First-principles data

Compound  Space group  Case  Functional  Remark  Result
SrZrP2O8  P-3m1, #164  -  HSE  -  theoretical min. direct gap 5.617 eV
ScSb3Se4Te2  Pm  -  rVV10  -  incompressibility 36 GPa
BaSn2N2  R-3m, #166  -  vdW-DF2  doubtful: it relaxed to a cell whose proportions differ from the given one's by over 8%  cell volume per atom 23.6 Å^3/atom
TiNbCr4  F-43m  -  r²SCAN  -  cell volume per atom 13.5 Å^3/atom
LuMgNO  P4/mmm  -  GGA-PBEsol  doubtful  static relative permittivity 43.3
ordered Mg0.5Cd1.5PbO4  R-3m, #166  -  GGA-PBEsol  -  incompressibility 127 GPa
LaAuInGa2  C2, #5  -  GGA-PBEsol  -  mean density of states in a window of roughly ±0.4 eV centred on EF 0.316 states/eV per atom
sinoite (Si2N2O)  -  -1.5% isotropic strain within the (010) plane  HSE  -  theoretical min. direct gap 6.913 eV